Computed values

ordered Sn0.5Ge0.25Si0.25 (#160), -1.5% isotropic strain within the (0001) plane by PET-OMAD-S (machine-learned potential) => elastic strain energy 4.416 meV per atom, average in-plane normal stress (+ tensile, − compressive) -1.728 GPa
ZrTiPd (#129) by PBEsol => electronic DOS in a window of about ±0.2 eV centered on the Fermi energy 0.834 states/eV per atom
Hf4BN3 (Pm-3m) by PBEsol (remark: without LO-TO splitting) => highest-frequency Γ mode without LO–TO splitting 625 1/cm
InAlSe2Te (#8), under biaxial strain of +1.6% in the (001) plane, other dimensions fixed by r2SCAN+D3(BJ) => elastic strain energy 5.251 meV per atom, average in-plane normal stress (+ tensile, − compressive) 1.961 GPa
MgZn2S2Se (#119), shear strain of +2.25% between the [110] and [001] directions by PET-MAD-S 1.6 (machine-learned potential) => κl,avg (300 K) 13.21 W/m-K, κph(300 K) perpendicular to the c axis 14.45 W/m-K, orientation-averaged phonon thermal conductivity at 300 K for isotopically pure material 13.73 W/m-K
NaAuSnSe2 (#13) by revTPSS => calculated direct band gap 1.668 eV
ordered NbS1.25Se0.75 (#156) by rVV10 => incompressibility 49 GPa
MgCu4Tl (#216) by PBEsol => mean atomic volume 14.3 Å³ per atom
NiPd4Al5 (#123), with the lattice vectors of NiCu4Al5 by r2SCAN => ⟨dNN⟩ 2.531 Å, Pd-site bond distance averaged over the first neighbor shell 2.663 Å
Hf6NiGa2 (P-62m) by BEEF-vdW => electronic DOS in a window of about ±0.2 eV centered on the Fermi energy 1.032 states/eV per atom
Zr3Co4Ge4 (#71) by PBEsol => θD from elastic constants 458.9 K
WCoIrRh (#119) by r2SCAN => density 16.34 g/cc, ⟨dNN⟩ 2.672 Å, cell length a 3.831 Å, c lattice constant 7.451 Å, mean bond length between the Co site and its 12 nearest neighbours 2.684 Å
MgBe2As2 (#164) by HLE17 => calculated energy gap 1.18 eV
ZnCN2 (#166) by PBEsol => electron effective mass m* 0.69 mₑ
ordered LiGaS1.5Se0.5 (#5) by HSE06 (remark: without LO-TO splitting) => highest-frequency Γ mode without LO–TO splitting 371 1/cm
LaZrN2I (P21/m), at 2 GPa by HSE06 => cell length a 7.496 Å, lattice constant b 4.249 Å, c lattice constant 7.775 Å, density 5.620 g/cc, ⟨dNN⟩ 2.301 Å, mean bond length between the Zr site and its 4 nearest neighbours 2.104 Å
YbRu2Si2 (#139) by PBEsol => lowest optical phonon frequency at Γ (imaginary shown as negative) 96.11 1/cm
VRe (Pm-3m) by GW (G0W0@PBE) => electronic DOS in a window of about ±0.2 eV centered on the Fermi energy 0.378 states/eV per atom, Fermi-surface average of vF 4.550 10⁵ m/s
NiCo5 (#10) by PBEsol => mean atomic volume 10.4 Å³ per atom
YPd6Al (#123) by PBEsol (remark: without LO-TO splitting) => highest-frequency Γ mode without LO–TO splitting 243 1/cm
ordered Zn0.25Hg0.75Te (#38) by LDA (remark: without LO-TO splitting) => highest-frequency Γ mode without LO–TO splitting 169 1/cm
ordered Mg0.5Zn0.5PbAs2 (#82), uniaxial [100] strain of +2.4%, laterally clamped by HSE12s => calculated energy gap 0.00 eV
La3FeO (Pm-3m) by LDA+U => net spin moment 0.69 μB per atom
FrRb2TaO4 (#121) by r2SCAN => mean atomic volume 23.9 Å³ per atom